Simulation summary

wurtzite AlN (P63mc), Ni on Al's site, charge +1, spin 1, about C3v symmetry, nucleus: N with 4 Al at 1.89 to 1.90 Å, 4.76 Å from the atom with the most spin, mean of 3 alike by DFT-HSE06 (remark: may be spin-contaminated) -> ¹⁴N isotropic hyperfine coupling constant -0.26 MHz, ¹⁴N anisotropic hyperfine constant b (A∥ = a + 2b) -0.63 MHz, ¹⁴N quadrupole coupling constant e²qQ/h 0.44 MHz, EFG asymmetry parameter η 0.01, ∫(ρ↑ − ρ↓) dV over the atom's Voronoi cell -0.024 electrons, spin-up minus spin-down s occupation in the atom's PAW sphere -0.001 electrons
gallium nitride (GaN), complex of an interstitial H atom and a Mn dopant on a Ga site (H_i–Mn_Ga), charge 0, spin 5/2, about C3v symmetry, nucleus: N with 1 H at 1.01 Å and 3 Ga at 1.95 Å, 2.92 Å from the atom with the most spin by DFT-HSE06 -> ¹⁴N isotropic hyperfine coupling constant 2.15 MHz, ¹⁴N anisotropic hyperfine constant b (A∥ = a + 2b) 0.73 MHz, ¹⁴N quadrupole coupling constant e²qQ/h 1.74 MHz, EFG asymmetry parameter η 0.00, ∫(ρ↑ − ρ↓) dV over the atom's Voronoi cell 0.045 electrons, spin-up minus spin-down s occupation in the atom's PAW sphere 0.004 electrons